DFT results

With PBEsol, we obtain for CaMg3Se4 (Cm) (-1.2% uniaxial strain along [010]) an energy relative to the unstrained cell of 0.401 meV/atom and a uniaxial stress, positive in tension of -0.375 GPa.
With r2SCAN+SOC, we obtain for AlIn3P3Sb (Pm, No. 6) (+1.2% [100] uniaxial strain) an energy relative to the unstrained cell of 0.723 meV/atom and a uniaxial stress, positive in tension of 0.743 GPa.
Calculations on LaTiTaO6 (P-31c, No. 163) ((0001) biaxial strain, ε∥ = +1%, ε⊥ = 0) with PBEsol yield an energy relative to the unstrained cell of 3.410 meV/atom and a mean in-plane stress, positive in tension of 4.016 GPa.
Calculations on SrMg2N2 (P-3m1) (+1.5% uniaxial strain along [1-100], other dimensions held) with OFR2 yield an energy relative to the unstrained cell of 1.743 meV/atom and a uniaxial stress, positive in tension of 2.858 GPa.
With HSE06, we obtain for Fr2WOCl5 (I4mm) (+3% biaxial strain in the (001) plane, other dimensions held) an energy relative to the unstrained cell of 3.321 meV/atom and a mean in-plane stress, positive in tension of 0.454 GPa.
Calculations on NaAg2ScCl6 (R-3, No. 148) (+1% [1-100] uniaxial strain) with PBEsol yield an energy relative to the unstrained cell of 0.189 meV/atom and a uniaxial stress, positive in tension of 0.260 GPa.
With r2SCAN+D4, we obtain for aluminum thiophosphate (I-4, No. 82) ((001) biaxial strain, ε∥ = -3%, ε⊥ = 0) an energy relative to the unstrained cell of 8.067 meV/atom and a mean in-plane stress, positive in tension of -2.032 GPa.
Calculations on Pb2Sn2SeTe3 (R3m) (-1% biaxial strain in the (0001) plane) with r2SCAN yield an energy relative to the unstrained cell of 0.886 meV/atom and a mean in-plane stress, positive in tension of -0.540 GPa.
Calculations on SrCuSeF (P4/nmm) (+1% uniaxial strain along [110]) with PET-OMAD-S (machine-learned potential) yield an energy relative to the unstrained cell of 0.332 meV/atom and a uniaxial stress, positive in tension of 0.612 GPa.
Calculations on InGaAl3N5 (R3m, No. 160) (biaxially strained by +3% in the (0001) plane) with r2SCAN yield an energy relative to the unstrained cell of 25.89 meV/atom and a mean in-plane stress, positive in tension of 11.54 GPa.
Calculations on NaZnSeH (R-3m, No. 166) (biaxially strained by +0.75% in the (11-20) plane) with r2SCAN yield an energy relative to the unstrained cell of 0.438 meV/atom and a mean in-plane stress, positive in tension of 0.507 GPa.
With r2SCAN, we obtain for BaSiN2 (I-42d) (+2.4% biaxial strain in the (110) plane) an energy relative to the unstrained cell of 7.843 meV/atom and a mean in-plane stress, positive in tension of 3.547 GPa.